Simulation summary

Q: What does HSE06+D3(BJ) give for a phosphorus-on-sulfur substitution (3-fold site) in Sb₂STe₂ in #8 (1 in 6)?
A: The theoretical E_gap (HOMO-LUMO) is 0.000 eV.

Q: What does PBE0 give for Eu substituting for Gd (site 2 of 3) in monoclinic Gd2O3 in C2/m (1 in 12)?
A: The theoretical E_gap (HOMO-LUMO) is 4.180 eV, the cell spin magnetic moment is 83 μB and the maximum spin magnetic moment on a single atom is 6.926 μB.

Task: estimate the rVV10 result for a phosphorus-on-oxygen substitution in AsOF in #14 (25% P).
Answer: theoretical E_gap (HOMO-LUMO) 0.000 eV

Q: What does SOGGA give for a tin-on-indium substitution (site 5 of 5) in GaIn₇Te₈ in #5 (1 in 14)?
A: The theoretical E_gap (HOMO-LUMO) is 0.000 eV.

Q: What does HSEsol give for ZnCd₃S₃Te in #156?
A: The theoretical E_gap (HOMO-LUMO) is 0.486 eV.

Task: estimate the evGW0@r2SCAN result for a neutral missing fluorine atom in CsClF₂ in #58 (32-atom cell).
Answer: theoretical E_gap (HOMO-LUMO) 6.413 eV

Q: What does HSE06 give for a silver-on-mercury substitution (site 5 of 5) in Hg₅SeTe₄ in #8 (1 in 15)?
A: The theoretical E_gap (HOMO-LUMO) is 0.000 eV.

Task: estimate the LDA result for a neutral sulfur-on-platinum antisite defect (next to 6 S) in Pt₂HfS₃Se₃ in #156 (36-atom cell).
Answer: theoretical E_gap (HOMO-LUMO) 0.062 eV